Computed values

intermediate in the aqueous cleavage of the Ge-Ge bond of Ge(GeH3)(OH)2-GeH3 (a cluster model of germanium) by HCl, 3 further explicit waters, etchant at 1 mol/L, its parts already together, direct path with no adduct; at this point: with the bond broken and a new group on the center by B3LYP-D4/C-PCM => r(Ge–Ge_leaving) 4.211 Å, Ge–Cl distance to the incoming group 2.221 Å, angle θ between the newly formed bond and the bond to the leaving group (LG) 76 degrees
substitutional Hf on the Al site at the 180° domain wall lying in the (21$\bar{3}$0) plane of wurtzite AlN, an IDB* with a kink every 2½ cells, whose step moves those kinks, at -2% biaxial strain across the polar axis, charge +1, one defect per 81 Å² of wall by PBEsol on r²SCAN+rVV10 geometries (remark: not checked against measurements) => E$_{b}$ of the pristine domain wall (same wall area) 1.161 eV
isolated neutral He–S atom pair, lowest electronic state found, head-on collision, by centre-of-mass energy by scalar-relativistic ωB97M-V (remark: not checked against measurements) => apsis of the collision at 1000 eV 0.1763 Å, apsis of the collision at 3000 eV 0.0893 Å
benzotriazole adsorbed on amorphous SiO2 with 4.1 F per nm², coverage 0.69 per nm², intact by r²SCAN+rVV10 (remark: one small patch, and a learned potential made the glass; the surface is metastable, as it has a lower form) => distortion energy of the surface on adsorption 0.18 eV, adsorbate distortion energy 0.01 eV, adsorbate-surface interaction energy E$_{int}$ at the adsorbed geometry -1.03 eV, change in nonlocal dispersion energy on adsorption -0.43 eV
a-GaZnO (Ga:Zn = 1:5), Zn atom (neighbours O at 1.88, 1.88 and 1.99 Å; nearest metal Zn at 2.76 Å; 2.18 Å from the defect) at an O vacancy (charge +1; the missing O was bonded to 1 Ga and 3 Zn; nearest metals Ga at 1.7 Å, Zn at 1.9 Å, Zn at 2.2 Å, Zn at 2.7 Å and Zn at 3.3 Å) by LAK on r²SCAN geometries (remark: not checked against measurements; a learned potential made the glass; the structure isn't a minimum in HSE06; the isotropic part lacks core polarization; this form is never the stable one in HSE06) => ⁶⁷Zn Fermi contact coupling constant 2.4 MHz, ⁶⁷Zn hyperfine tensor eigenvalue closest to zero 1.9 MHz, ⁶⁷Zn hyperfine coupling A$_{yy}$ (intermediate-magnitude principal value) -2.0 MHz, principal ⁶⁷Zn HFCC (largest in magnitude) 7.4 MHz
Si$_{2}$N$_{2}$O in Cmc2$_{1}$, no. 36, vacant O site next to C on the N site, charge 0, spin 1/2, about C1 symmetry, nucleus: Si with 2 N at 1.76 to 1.77 Å and 1 C at 1.84 Å, 1.84 Å from the atom with the most spin by HSE06 (remark: the isotropic part lacks core polarization) => smallest-magnitude principal value of the ²⁹Si hyperfine tensor 37.9 MHz, middle principal silicon-29 HFC value by magnitude 38.8 MHz, silicon-29 hyperfine interaction along the principal axis of strongest coupling 41.0 MHz
m-HfO$_{2}$ (001) slab in vacuum (P21/c, 6 cation layers), at +3% biaxial strain, bare by r²SCAN+rVV10 (remark: not checked against measurements) => distance between cation planes 1 and 2, counting inward from the surface (average of top and bottom faces) 2.661 Å, distance between cation planes 2 and 3, counting inward from the surface (average of top and bottom faces) 2.572 Å, distance between cation planes 3 and 4, counting inward from the surface (average of top and bottom faces) 2.580 Å
alpha-Al$_{2}$O$_{3}$ in R$\bar{3}$c, no. 167, Fe interstitial, charge +3, spin 1/2, about Ci symmetry, nucleus: Fe with 6 O at 1.88 to 1.89 Å and 2 Al at 2.27 Å, part of the defect and with the most spin by r²SCAN on HSE06 geometries (remark: transition-metal guests' couplings missed their lab check; the orbital term is left out, and may be large) => ⁵⁷Fe Fermi contact coupling -12.0 MHz, b(⁵⁷Fe) in A∥ = a + 2b 12.8 MHz